First-principles data

With ωB97X-D3(BJ), we obtain for the saddle point for the gas-phase Co(CH2CHCH2)(CO)3 + HCl → CoCl(CO)3 + CH3CHCH2 protonolysis reaction (singlet path) a magnitude of the imaginary frequency of 765 cm-1 and a total Hirshfeld charge on the first reactant's atoms of 0.05 e. Calculations on the transition state of the gas-phase reaction HfCpCl3 + Si(OH)3(Si(OH)3) → Hf(Si(OH)3)CpCl2 + SiCl(OH)3 (singlet path; second reactant: a molecular model of an oxygen vacancy, which is an Si-Si bond; surface modeled: silica) with ωB97X-D3(BJ) (remark: another of the model's groups binds in the highest saddle, which may lie too low) yield a magnitude of the imaginary frequency of 34 cm-1, a Hf-O distance (shorter additional bond between the two reactants) of 2.20 Å, a Hf-O Mayer bond order (shorter additional bond between the two reactants) of 0.44, a Hf-O distance (longer additional bond between the two reactants) of 2.22 Å, a Hf-O Mayer bond order (longer additional bond between the two reactants) of 0.45 and a total Hirshfeld charge on the first reactant's atoms of -0.01 e. With ωB97X-D3(BJ), we obtain for the TS of the ligand exchange B(CH3)3(g) + Zn(C2H5)2(g) → B(CH2CH3)(CH3)2(g) + Zn(C2H5)(CH3)(g) (singlet path, step 1 of 2) a magnitude of the imaginary frequency of 222 cm-1, a B-Zn distance (additional bond between the two reactants) of 2.28 Å, a B-Zn Mayer bond order (additional bond between the two reactants) of 0.12 and a total Hirshfeld charge on the first reactant's atoms of -0.16 e. With ωB97X-D3(BJ), we obtain for the transition state of the gas-phase ligand exchange TaF5 + SiH3N(CH3)2 → Ta(N(CH3)2)F4 + SiH3F (singlet path) a magnitude of the imaginary frequency of 132 cm-1 and a total Hirshfeld charge on the first reactant's atoms of -0.08 e. Calculations on the gas-phase transition state leading from MoI4 and NH3 to the oxidative-addition product MoH(NH2)I4 (singlet path) with ωB97X-D3(BJ) yield a magnitude of the imaginary frequency of 1177 cm-1 and a total Hirshfeld charge on the first reactant's atoms of -0.04 e. With ωB97X-D3(BJ), we obtain for the transition state on the gas-phase abstraction pathway from NiCl2 + H to NiCl + HCl (doublet path) a magnitude of the imaginary frequency of 441 cm-1, a Ni-H distance (additional bond between the two reactants) of 1.43 Å, a Ni-H Mayer bond order (additional bond between the two reactants) of 0.72, a total Hirshfeld charge on the first reactant's atoms of -0.08 e and a net spin population on the first reactant's atoms of 1.07. With ωB97X-D3(BJ), we obtain for the saddle point for the gas-phase TaBr5 + CH3OH → Ta(CH3O)Br4 + HBr protonolysis reaction (singlet path) a magnitude of the imaginary frequency of 701 cm-1 and a total Hirshfeld charge on the first reactant's atoms of -0.04 e. With ωB97X-D3(BJ), we obtain for the transition state of the gas-phase reaction HfCpCl3 + SiF(OH)(OSiH3)2 → Hf(OSiF(OSiH3)2)Cl3 + CpH (singlet path; second reactant: a molecular model of a silanol beside a fluoride; surface modeled: silica) (remark: another of the model's groups binds in the highest saddle, which may lie too low) a magnitude of the imaginary frequency of 1246 cm-1, a Hf-Si distance (additional bond between the two reactants) of 3.56 Å, a Hf-Si Mayer bond order (additional bond between the two reactants) of 0.13, a Hf-H distance (additional bond between the two reactants) of 2.37 Å, a Hf-H Mayer bond order (additional bond between the two reactants) of 0.18 and a total Hirshfeld charge on the first reactant's atoms of 0.03 e. Calculations on the transition state of the gas-phase insertion SnCl4 + SiCl2 → Sn(SiCl3)Cl3 (singlet path) with ωB97X-D3(BJ) yield a magnitude of the imaginary frequency of 69 cm-1 and a total Hirshfeld charge on the first reactant's atoms of -0.14 e. With ωB97X-D3(BJ), we obtain for the saddle point for the gas-phase MoCl5 + H2O2 → Mo(OOH)Cl4 + HCl protonolysis reaction (doublet path) a magnitude of the imaginary frequency of 835 cm-1, a total Hirshfeld charge on the first reactant's atoms of 0.03 e and a net spin population on the first reactant's atoms of 1.00. With ωB97X-D3(BJ), we obtain for the transition state of the gas-phase insertion MoH2Cp2 + SiCl2 → MoH(SiHCl2)Cp2 (singlet path) a magnitude of the imaginary frequency of 412 cm-1, a H-Si distance (additional bond between the two reactants) of 1.85 Å, a H-Si Mayer bond order (additional bond between the two reactants) of 0.32 and a total Hirshfeld charge on the first reactant's atoms of 0.09 e. With ωB97X-D3(BJ), we obtain for the TS of the ligand exchange CuI(g) + SiH2Cl2(g) → CuCl(g) + SiH2ClI(g) (singlet path) a magnitude of the imaginary frequency of 136 cm-1, a Cu-Si distance (additional bond between the two reactants) of 2.34 Å, a Cu-Si Mayer bond order (additional bond between the two reactants) of 0.52 and a total Hirshfeld charge on the first reactant's atoms of 0.14 e. With ωB97X-D3(BJ), we obtain for the transition state of the gas-phase oxidative addition RhCp + Si2H6 → Rh(SiH3)2Cp (triplet path, step 2 of 2) a magnitude of the imaginary frequency of 161 cm-1, a Rh-H distance (additional bond between the two reactants) of 1.74 Å, a Rh-H Mayer bond order (additional bond between the two reactants) of 0.37, a total Hirshfeld charge on the first reactant's atoms of 0.11 e and a net spin population on the first reactant's atoms of 1.77. Calculations on the transition state of the gas-phase addition Nb((CH3)3CN)(N(CH3)2)3 + HCl → Nb((CH3)3CNH)(N(CH3)2)3Cl (singlet path) with ωB97X-D3(BJ) yield a magnitude of the imaginary frequency of 929 cm-1 and a total Hirshfeld charge on the first reactant's atoms of 0.24 e. With ωB97X-D3(BJ), we obtain for the transition state of the gas-phase reaction MoH2Cp2 + SiH3OSiOSiH3 → MoH(SiH(OSiH3)2)Cp2 (singlet path; second reactant: a molecular model of a twofold Si, which is a silylene; surface modeled: silica) a magnitude of the imaginary frequency of 218 cm-1, a C-Si distance (additional bond between the two reactants) of 2.62 Å, a C-Si Mayer bond order (additional bond between the two reactants) of 0.17 and a total Hirshfeld charge on the first reactant's atoms of 0.03 e. With ωB97X-D3(BJ), we obtain for the transition state of the gas-phase reaction Ru(C2H5)Cp(CO) + SiH3NHSiH3 → RuH(N(SiH3)2)(C2H5)Cp(CO) (singlet path; second reactant: a molecular model of an imide bridge; surface modeled: silicon nitride) a magnitude of the imaginary frequency of 953 cm-1 and a total Hirshfeld charge on the first reactant's atoms of 0.29 e. Calculations on the transition state of the gas-phase silylation SnCl4 + SiHCl3 → Sn(SiCl3)Cl3 + HCl (singlet path) with ωB97X-D3(BJ) yield a magnitude of the imaginary frequency of 1198 cm-1, a Sn-H distance (additional bond between the two reactants) of 2.06 Å, a Sn-H Mayer bond order (additional bond between the two reactants) of 0.14 and a total Hirshfeld charge on the first reactant's atoms of -0.02 e. Calculations on the transition state of the gas-phase ligand exchange SiH2Cl2 + AlCl3 → SiHCl3 + AlHCl2 (singlet path) with ωB97X-D3(BJ) yield a magnitude of the imaginary frequency of 148 cm-1, a Si-Al distance (additional bond between the two reactants) of 2.96 Å, a Si-Al Mayer bond order (additional bond between the two reactants) of 0.15 and a total Hirshfeld charge on the first reactant's atoms of 0.00 e. Calculations on the activated complex of the gas-phase reaction in which SiHCl3 silylates TiF4 to yield Ti(SiCl3)F3 and HF (singlet path) with ωB97X-D3(BJ) yield a magnitude of the imaginary frequency of 775 cm-1, a Ti-H distance (additional bond between the two reactants) of 1.96 Å, a Ti-H Mayer bond order (additional bond between the two reactants) of 0.17 and a total Hirshfeld charge on the first reactant's atoms of -0.08 e. Calculations on the activated complex of the gas-phase reaction in which SiH2Cl2 silylates HfCl4 to yield Hf(SiHCl2)Cl3 and HCl (singlet path) with ωB97X-D3(BJ) yield a magnitude of the imaginary frequency of 380 cm-1, a Hf-Cl distance (additional bond between the two reactants) of 2.72 Å, a Hf-Cl Mayer bond order (additional bond between the two reactants) of 0.37 and a total Hirshfeld charge on the first reactant's atoms of -0.07 e. With ωB97X-D3(BJ), we obtain for the transition state of the gas-phase protolysis Mo(N(CH3)2)4 + HCl → Mo(N(CH3)2)3Cl + HN(CH3)2 (singlet path) a magnitude of the imaginary frequency of 107 cm-1 and a total Hirshfeld charge on the first reactant's atoms of -0.05 e. With ωB97X-D3(BJ), we obtain for the transition state of the gas-phase reaction RuO4 + HOSiH2OSiH2OH → RuO3(OSiH2OSiH2OH)(OH) (singlet path; path: proton relay through the neighboring OH; second reactant: a molecular model of a pair of neighbouring silanols; surface modeled: silica) a magnitude of the imaginary frequency of 757 cm-1 and a total Hirshfeld charge on the first reactant's atoms of 0.12 e. Calculations on the transition state of the gas-phase reaction Hf(CH3O)3Cp + Si(NH2)4 → Hf(CH3O)2(NH2)Cp + Si(NH2)3(OCH3) (singlet path, step 2 of 2; second reactant: a molecular model of an amino group; surface modeled: silicon nitride) with ωB97X-D3(BJ) (remark: another of the model's groups binds in the highest saddle, which may lie too low) yield a magnitude of the imaginary frequency of 119 cm-1, a Hf-N distance (additional bond between the two reactants) of 2.41 Å, a Hf-N Mayer bond order (additional bond between the two reactants) of 0.35 and a total Hirshfeld charge on the first reactant's atoms of -0.07 e. Calculations on the saddle point for the gas-phase SiCl4 + CH3CH(CH3)OH → SiCl3OCH(CH3)2 + HCl protonolysis reaction (singlet path) with ωB97X-D3(BJ) yield a magnitude of the imaginary frequency of 263 cm-1 and a total Hirshfeld charge on the first reactant's atoms of -0.26 e. Calculations on the transition state of the gas-phase abstraction Ru(C6H6)(chd) + CH3 → Ru(cyclo[CH2CHCHCHCHCH])(C6H6) + CH4 (doublet path; chd: 1,3-cyclohexadiene) with ωB97X-D3(BJ) yield a magnitude of the imaginary frequency of 1542 cm-1, a total Hirshfeld charge on the first reactant's atoms of 0.04 e and a net spin population on the first reactant's atoms of 0.46. Calculations on the saddle point for the gas-phase RhH(CO)4 + HI → RhI(CO)4 + H2 protonolysis reaction (singlet path) with ωB97X-D3(BJ) yield a magnitude of the imaginary frequency of 424 cm-1, a Rh-H distance (additional bond between the two reactants) of 2.13 Å, a Rh-H Mayer bond order (additional bond between the two reactants) of 0.18 and a total Hirshfeld charge on the first reactant's atoms of 0.50 e. Calculations on the transition state of the gas-phase reaction Hf(MeCp)2(CH3)2 + Si(NH2)4 → Hf(NHSi(NH2)3)(MeCp)2(CH3) + CH4 (singlet path; second reactant: a molecular model of an amino group; surface modeled: silicon nitride) with ωB97X-D3(BJ) yield a magnitude of the imaginary frequency of 1370 cm-1, a Hf-H distance (additional bond between the two reactants) of 2.15 Å, a Hf-H Mayer bond order (additional bond between the two reactants) of 0.21 and a total Hirshfeld charge on the first reactant's atoms of 0.04 e. Calculations on the transition state of the gas-phase silylation Rh(CH2CHCH2)(CO)2 + SiH4 → Rh(SiH3)(CO)2 + CH3CHCH2 (singlet path, step 2 of 2) with ωB97X-D3(BJ) yield a magnitude of the imaginary frequency of 846 cm-1, a Rh-H distance (additional bond between the two reactants) of 1.62 Å, a Rh-H Mayer bond order (additional bond between the two reactants) of 0.57 and a total Hirshfeld charge on the first reactant's atoms of 0.16 e. With ωB97X-D3(BJ), we obtain for the TS of the ligand exchange MoF6(g) + Al(C2H5)3(g) → Mo(C2H5)F5(g) + Al(C2H5)2F(g) (singlet path) a magnitude of the imaginary frequency of 122 cm-1 and a total Hirshfeld charge on the first reactant's atoms of 0.20 e. Calculations on the transition structure of the gas-phase Al(CH3)3 + SiH3NHSiH3 → Al(N(SiH3)2)(CH3)2 + CH4 reaction (singlet path; second reactant: a molecular model of an imide bridge; surface modeled: silicon nitride) with ωB97X-D3(BJ) yield a magnitude of the imaginary frequency of 1452 cm-1, a Al-H distance (additional bond between the two reactants) of 1.78 Å, a Al-H Mayer bond order (additional bond between the two reactants) of 0.18 and a total Hirshfeld charge on the first reactant's atoms of 0.02 e. With ωB97X-D3(BJ), we obtain for the saddle point for the gas-phase Zn(C2H5)2 + CH3OH → Zn(C2H5)(CH3O) + C2H6 protonolysis reaction (singlet path) a magnitude of the imaginary frequency of 1366 cm-1, a Zn-H distance (additional bond between the two reactants) of 1.84 Å, a Zn-H Mayer bond order (additional bond between the two reactants) of 0.12 and a total Hirshfeld charge on the first reactant's atoms of 0.14 e. Calculations on the transition state (TS) of MoF6(g) + cyclo[CH2SiH2CH2SiH2](g) → Mo(CH2SiH2CH2SiH2F)F5(g) (singlet path; second reactant: a molecular model of a carbosilane ring of two Si; surface modeled: a low-k organosilicate) with ωB97X-D3(BJ) yield a magnitude of the imaginary frequency of 242 cm-1 and a total Hirshfeld charge on the first reactant's atoms of -0.13 e.